{"compound": "monoclinic ZrO2", "space_group": "P21/c", "system": "Cl on O's site next to La on Zr's site, charge -1, spin 1/2, on the O site with 3 Zr at a mean 2.09 Å, about C1 symmetry, nucleus: Zr with 7 O at 2.06 to 2.30 Å, 3.09 Å from the atom with the most spin", "method": "DFT-HSE06", "remark": "hardly checked against measurements for such a metal; the orbital term is left out, and may be large; the isotropic part lacks core polarization", "⁹¹Zr dipolar hyperfine term T (A∥ = a_iso + 2T) [MHz]": -7.00}
{"compound": "O interstitial near the SiO2/4H-SiC(1-100) interface", "system": "0.1 Å from interface 2 in a-SiO2, bonded to 3 Si for q = +2 and to 2 Si for q = -2", "method": "DFT-HSE06", "remark": "one site in one model; shallow levels aren't counted; includes a wider rearrangement of the stack; its rebonding leaves an atom further out short of a bond; the defect moves or rebonds away from this site; its depth differs with its charge", "stable charge state in the p-type limit (EF at the top of the 4H-SiC valence band) [e]": 2, "stable charge state for EF at the 4H-SiC conduction band minimum [e]": -2}
{"compound": "a-In–Ga–Zn–O with cation ratio In:Ga:Zn = 2:3:1", "system": "9 non-hydroxyl O atoms (those within 4 Å of the defect) at interstitial H (charge +1; as a hydroxyl; nearest metals In at 2.5 Å, In at 2.6 Å, In at 2.8 Å, In at 2.9 Å and Ga at 3.1 Å)", "method": "DFT-r2SCAN", "remark": "not checked against measurements; a learned potential made the glass; without the cell's charged background, about 0.2 eV higher per unit of positive charge", "average initial-state O 1s BE shift vs. the same atoms in the defect-free cell [eV]": 0.11}
{"compound": "fluorinated (-111) facet of m-HfO2 (θ_F = 18.3 nm⁻²)", "system": "O atom (bonded to O, and to Hf of the surface) of intact adsorbed O3, adsorption density 0.76 nm⁻²", "method": "PBEsol ΔSCF on r²SCAN+rVV10 geometries", "remark": "not checked against measurements; the surface is metastable, as it has a lower form; less sure, as electrons probably drifted into a level that the hole pulls down", "chemical shift ΔEb of the oxygen 1s binding energy relative to oxygen bonded to oxygen in O3 vapour [eV]": -1.60}
{"compound": "α-cristobalite SiO2(101) with 4.9 single silanols per nm²", "system": "band of the bend of OH bonded to Si (the higher in wavenumber of 2 such; one mode per cell) at the reacting site after the step O-HfBr3* + H2O → O-HfBr2(OH)* + HBr (earlier: HfBr4 binds at O-H and loses Br as HBr), 1.6 nm² cell", "method": "rev-vdW-DF2", "remark": "not checked against measurements; the product may have lower forms", "out-of-plane IR intensity per cell [km/mol]": 140}
{"compound": "hafnon (HfSiO4)", "system": "pair made of a Si-on-Hf antisite defect and a Si-on-Hf antisite defect, charge +2, C1 symmetry, local vibrational mode: the 3rd highest of 4 found about its light atoms, in a phonon gap", "method": "DFT-r2SCAN", "remark": "its lab check passed, but had no case like this; further local modes may be missing", "harmonic wavenumber [cm^-1]": 741, "harmonic frequency with ³⁰Si replacing ²⁸Si at both Si sites of the defect [cm^-1]": 735}
{"compound": "lone Co adatom at a step of Rh(100) whose edge runs along a close-packed row", "method": "DFT-PBEsol", "remark": "the same calculation in r2SCAN+rVV10 missed its lab check on barriers", "Ea for hopping on the upper terrace [eV]": 0.925, "Ed for hopping along the lower side of the step edge [eV]": 0.779, "hopping barrier for interlayer transport down the step, measured from the upper-edge site [eV]": 1.255, "Ehrlich–Schwoebel barrier for hopping (step-descent saddle energy minus terrace saddle energy) [eV]": 0.445, "downhill exchange barrier at the step, from the upper edge [eV]": 0.995, "EES (exchange), descent saddle relative to terrace saddle [eV]": 0.185}
{"compound": "surface step NH3* + O* → NH2* + OH* on the Al-terminated (110) surface of D0_23 ZrAl3", "method": "harmonic transition-state theory on r²SCAN+rVV10//rev-vdW-DF2", "remark": "the same calculation in rev-vdW-DF2 missed its lab check on barriers; the barrier may be too low, as DFT didn't follow the whole path", "log10 of the forward rate constant in s⁻¹ at 200 °C, per site at unit coverages": 3.7, "log10 of the forward rate constant in s⁻¹ at 300 °C, per site at unit coverages": 5.0, "log10 of the forward rate constant in s⁻¹ at 400 °C, per site at unit coverages": 6.0, "log10 of the reverse reaction rate per site in s⁻¹ at unit coverages and 300 °C": 1.7}
{"compound": "the reaction Ir(hfac)(CO)2* → Ir(CF3C(O)CC(CF3)O)(CO)2* + H* on Ir(111) precovered with 6.2 CH3 per nm²", "system": "1.61 nm² cell, hfac: hexafluoroacetylacetonate", "method": "rev-vdW-DF2", "remark": "the barrier may be too high, as the path starts above the reactants' lowest state", "dTS(C-H), breaking bond [angstrom]": 1.52, "magnitude of the imaginary vibrational wavenumber at the saddle point, slab kept rigid [cm^-1]": 781, "q_ads(TS), net Bader charge [e]": -0.70, "zero-point energy contribution to the forward activation barrier [eV]": -0.19}
{"compound": "amorphous-phase InGaZnO4", "system": "O atom (bonded to 1 In, 1 Ga and 2 Zn; 3.10 Å from the defect) at an O vacancy holding one H (charge -1; as H on metal; the missing O was bonded to 2 In, 1 Ga and 1 Zn; nearest metals In at 1.8 Å, Zn at 1.9 Å, Ga at 2.3 Å, In at 2.6 Å and Zn at 3.0 Å)", "method": "DFT-r2SCAN", "remark": "not checked against measurements; a learned potential made the glass; it may ionize in a larger cell; metals trap two of the electrons, and in HSE06 such forms are almost never as stable as charge +1; without the cell's charged background, about 0.2 eV higher per unit of positive charge; with the core hole its sign may differ", "initial-state contribution to the O 1s binding energy shift from the average over O atoms in the defect-free film [eV]": 0.00, "initial-state oxygen 1s core-electron binding energy minus that of the same atom without the defect [eV]": -0.01}
{"compound": "HfZrO4", "space_group": "P21", "system": "Gd on Hf's site, an ordered alloy", "method": "DFT-r2SCAN", "nearest-neighbor Gd-O distance (charge state 0) [angstrom]": 2.17, "Gd displacement from the ideal lattice site, charge state 0 [angstrom]": 0.07}
{"compound": "pre-reaction complex of the gas-phase protolysis NiClF + HF → NiF2 + HCl", "system": "triplet spin state", "method": "ωB97X-D3(BJ)", "interatomic distance R(Ni-Cl) for the bond cleaved during the reaction [angstrom]": 2.08, "Ni–Cl Mayer BO (bond cleaved in the reaction)": 1.12, "interatomic distance R(H-F) for the bond cleaved during the reaction [angstrom]": 0.98, "H–F Mayer BO (bond cleaved in the reaction)": 0.80, "Ni-F internuclear distance for the bond formed in going from reactants to products [angstrom]": 2.13, "Mayer bond order for the nickel–fluorine bond established in the course of the reaction": 0.29}
{"compound": "the reaction Pt(C2H5)F5* → Pt(C2H4)F5* + H* on Pt(111)", "method": "optB88-vdW//rev-vdW-DF2", "remark": "this method puts whole depositions too far uphill", "reaction energy with each species adsorbed separately [eV]": 0.38}
{"compound": "V-doped 3C-SiC (F-43m, 7.6×10²⁰ cm⁻³, 1.56% of Si sites substituted)", "system": "without spin-orbit coupling, r2SCAN cell size and shape kept as before doping, periodically spaced neutral dopants, local point group -42m", "method": "LAK on r²SCAN geometries", "remark": "not checked against measurements; another form is close in energy, and other methods may prefer it; one dopant per cell can't show mixed charge states", "host-band free-carrier count per dopant": 0.00}
{"compound": "the reaction Ru(C6H6)(tmm)* → Ru(cyclo[CCHCHCHCHCH])(tmm)* + H* on Ru(0001) precovered with 3.1 tmm per nm²", "system": "1.59 nm² cell, tmm: trimethylenemethane", "method": "RPBE//rev-vdW-DF2", "remark": "the barrier may be too high, as the path starts above the reactants' lowest state; it binds differently on the clean surface", "TS energy shift, covered minus clean surface, gas-referenced [eV]": 2.92}
{"compound": "GaN", "system": "pair made of a Si-for-Ga substitution and a Fe-for-Ga substitution, energetically preferred configuration in each charge state", "method": "DFT-HSE06", "remark": "not checked against measurements", "charge-state +1 relaxation volume, Fermi level pinned to the valence band edge [Å3]": -4.1, "relaxation volume in charge state +1 with the Fermi level at the conduction band minimum [Å3]": 2.0, "linear strain dependence of the formation energy under in-plane biaxial tension on (001), defect charge +1, Fermi level pinned at the valence band edge [meV/%]": 44, "lowest slope of formation energy vs. tensile strain among defect orientations, uniaxial stress along [100], charge +1, Fermi level at the valence band maximum [meV/%]": 7, "strain coefficient of the formation energy (tension positive) for uniaxial loading along [100] with free lateral relaxation, most positive over orientations, charge +1, Fermi level at EV [meV/%]": 19}
{"compound": "CHNC* → CH* + CN* on Co/Si-terminated CoSi2(110)", "method": "harmonic transition-state theory on r²SCAN+rVV10//rev-vdW-DF2", "remark": "the same calculation in rev-vdW-DF2 missed its lab check on barriers", "log10 of the rate constant of the forward reaction in s⁻¹ at 200 °C": 0.7, "log10 of the rate constant of the forward reaction in s⁻¹ at 300 °C": 3.0, "log10 of the rate constant of the forward reaction in s⁻¹ at 400 °C": 4.6, "log10 of the reverse reaction rate per site in s⁻¹ at unit coverages and 300 °C": -0.3}
{"compound": "gas-phase oxidative addition IrCp + CH4 → IrH(CH3)Cp", "method": "ωB97X-D3(BJ)", "Hirshfeld partial charge on Ir in the reaction product [e]": 0.14}
{"compound": "h-BN", "space_group": "P63/mmc", "system": "pair made of a N-on-B antisite defect and a Be-for-B substitution, at the measured lattice, charge 0, spin 1/2, about Cs symmetry, nucleus: N with 1 N at 1.38 Å and 2 B at 1.46 to 1.48 Å, 1.38 Å from the atom with the most spin", "method": "r²SCAN on HSE06 geometries", "remark": "in a test radical the isotropic part was over 25% off the all-electron value", "a_iso(¹⁴N) [MHz]": 1.31, "¹⁴N anisotropic hyperfine constant b (A∥ = a + 2b) [MHz]": 4.71}
{"compound": "one O atom on free-standing graphene with a Stone-Wales defect", "system": "where it lands", "method": "r²SCAN+rVV10", "remark": "bonds of the sheet break open", "guest–midplane distance [angstrom]": 1.27, "AIM atomic charge q(O) [e]": -1.15, "atomic magnetic moment of O, integrated over the PAW sphere [μB]": 0.00, "nearest-neighbor distance from guest O to sheet C [angstrom]": 1.38, "max. atomic displacement (sheet) [angstrom]": 0.83, "net spin moment [μB]": 0.00}
{"compound": "Si", "system": "substitutional Ni atom", "method": "DFT-HSE06", "remark": "less sure for a partly filled d or f shell; this method missed its lab check", "ε(+/0) − Ev [eV]": 0.21, "Ec − ε(+/0) [eV]": 0.94, "experiment": "Si (Fd-3m): defect level above the valence band 0.17 eV (single crystal, for Ni, donor, substitutional, DLTS)"}
{"compound": "surface step SiH3SiH* → SiH3* + SiH* on molybdenum/silicon-terminated tetragonal MoSi2(110)", "method": "harmonic transition-state theory on RPBE//rev-vdW-DF2", "log10 of the rate constant of the forward reaction in s⁻¹ at 200 °C": 6.5, "log10 of the rate constant of the forward reaction in s⁻¹ at 300 °C": 7.6, "log10 of the rate constant of the forward reaction in s⁻¹ at 400 °C": 8.5, "log10 of the reverse reaction rate per site in s⁻¹ at unit coverages and 300 °C": 8.5}
{"compound": "RuCl2(CO)3* → RuCl(CO)3* + Cl* over RuSi(110) in the CsCl structure type, Ru/Si-terminated, carrying 3.1 N(CH3)2/nm²", "system": "simulation cell of 0.97 nm² in the surface plane", "method": "rev-vdW-DF2", "remark": "this method missed its lab check on clean surfaces' barriers; the surface itself rearranges; the barrier may be too high, as the path starts above the reactants' lowest state", "activation barrier relative to the adsorbed reactant [eV]": 1.23}
{"compound": "adsorbate-free cubic-phase TaN(100) with structural distortion", "system": "Si atom (bonded to 2 H and 2 N, and to N of the surface) of intact adsorbed SiH2(NEt2)2, adsorption density 0.65 nm⁻²", "method": "r²SCAN ΔSCF on r²SCAN+rVV10 geometries", "remark": "not checked against measurements; the thin slab distorts; the surface is metastable, as it has a lower form; the slab is probably too thin, so it may be 0.4 eV off", "core-level Si 2p3/2 binding-energy shift (relative to Si bonded to 2 H and 2 N in gaseous SiH2(NEt2)2, after adding the adsorbate-free surface's work function) [eV]": -0.60, "initial-state part of the Si 2p3/2 shift (relative to Si bonded to 2 H and 2 N in gaseous SiH2(NEt2)2, after adding the adsorbate-free surface's work function) [eV]": 1.97, "final-state (screening) part of the Si 2p3/2 shift (relative to Si bonded to 2 H and 2 N in gaseous SiH2(NEt2)2, after adding the adsorbate-free surface's work function) [eV]": -2.57}
{"compound": "bare anatase TiO2(101)", "system": "surface O atom (bonded to 2 Ti, and to Si of the adsorbate; 0.2 Å above the adsorbate-free surface's top heavy atom) beside reacted SiH2I2 (split into H2ISi (on O and Ti) and I (on Ti)), coverage 0.86 per nm²", "method": "r²SCAN ΔSCF on r²SCAN+rVV10 geometries", "remark": "its lab check passed, but had no case like this; other products may be lower", "O 1s binding energy (referenced to the vacuum level of the adsorbate-free surface, calibrated to one measured line) [eV]": 536.64, "oxygen 1s core-electron binding energy shift (ΔCEBE) from the same level in the substrate [eV]": 1.06, "O 1s BE shift from the substrate line (initial-state part only) [eV]": 0.27, "O 1s XPS shift due to final-state effects, measured from the substrate's own peak [eV]": 0.79}
{"compound": "intermediate of the gas-phase reaction Hf(CH3O)(MeCp)2(CH3) + HOSiH2OSiH2OH → Hf(OSiH2OSiH2OH)(CH3O)(MeCp)2 + CH4", "system": "singlet, whose only reacting bonds are the old H-O and the new H-C, off the path; path: direct proton transfer from the second OH; second reactant: a molecular model of a pair of neighbouring silanols; surface modeled: silica", "method": "PBE0-D3(BJ)//ωB97X-D3(BJ)", "remark": "not checked against measurements", "enthalpy relative to the separated reactants at 298 K [kJ mol⁻¹]": -218.5}
{"compound": "Y-substituted wurtzite AlN (8.33% of all cation sites) with neighboring c-plane cation layers filled one by one", "system": "Al44Y4N48 cell relaxed to zero stress, spatially uniform P reversal passing through the layered hexagonal configuration", "method": "r²SCAN+rVV10", "remark": "not checked against measurements", "ΔEsw (switching barrier) [meV per formula unit]": 225.3, "E_reversed − E_initial (dopants fixed in place) [meV per formula unit]": 0.0}
{"compound": "amorphous In-Zn oxide (In:Zn = 5:1)", "system": "O atom (bonded to 3 In and 1 Zn; 3.63 Å from the defect) at an O vacancy (charge 0; the missing O was bonded to 2 In and 2 Zn; nearest metals In at 1.6 Å, Zn at 1.9 Å, In at 2.2 Å, Zn at 2.7 Å and In at 3.8 Å)", "method": "HSE06 on r²SCAN geometries", "remark": "such values missed their lab check; a learned potential made the glass; it may ionize in a larger cell", "C_Q (e²qQ/h) of ¹⁷O [MHz]": 1.57}
{"compound": "a-InGaO (In:Ga = 2:1)", "system": "O atom (bonded to 3 In and 1 Ga; 3.97 Å from the defect) at an O vacancy holding two H (charge 0; as two H on metals; the missing O was bonded to 2 In and 1 Ga; nearest metals Ga at 1.9 Å, In at 2.0 Å, In at 2.1 Å, In at 3.4 Å and In at 3.8 Å)", "method": "HSE06 on r²SCAN geometries", "remark": "such values missed their lab check; a learned potential made the glass; the structure isn't a minimum in HSE06; includes a lasting rearrangement of the glass", "C_Q (e²qQ/h) of ¹⁷O [MHz]": 2.66}
{"compound": "β-Si3N4", "system": "B interstitial", "method": "DFT-HSE06", "remark": "a lower state may be missing; the guest may have taken a host atom's site; the host's gap may be too narrow; this method missed its lab check", "ε(3-/4-) − Ev [eV]": 5.07, "Ec − ε(3-/4-) [eV]": 0.69}
{"compound": "O vacancy in the vicinity of the a-In2O3/a-HfO2 interface", "system": "interface 1, depth 1.0 Å into a-HfO2, CN(Hf) = 3, CN(In) = 1", "method": "DFT-HSE06", "remark": "one site in one model; one charge is only metastable; not converged with the cell's size; a lower structure may be missing; this method missed its lab check; includes rebonding", "configuration coordinate displacement ΔQ for the +2/0 transition [amu^½ Å]": 20.6}
{"compound": "single Ge adatom on clean tetragonal W2N(001) (β-Mo2N structure)", "method": "rev-vdW-DF2", "remark": "the surface is metastable, as it has a lower form", "nearest-neighbour distance to N at the saddle point for the most facile hop [angstrom]": 2.23, "zTS − z_top(clean) for the lowest-barrier hop [angstrom]": 1.75, "Bader charge at the saddle point for the most favorable hop [e]": 0.02, "absolute Hirshfeld spin moment of the adatom at the saddle point of the easiest hop [μB]": 0.00}